DFT results

SnGeO₄ (space group Cmmm, no. 65) by evGW0@PBEsol -> calculated direct gap E_g,dir 3.128 eV